Calculations on hcp Ru asymmetric 70° GB (10 6̄ 4̄ 1)/(8 6̄ 2̄ 9̄) with interstitial O (ML-potential energy ranking 11 of 137 (1 = lowest energy), solute loading 0.99 atoms per nm²) with DFT (r2SCAN) (remark: not checked against measurements) yield an energy of segregation from the most favorable bulk Ru site (negative for exothermic segregation) of -2.19 eV.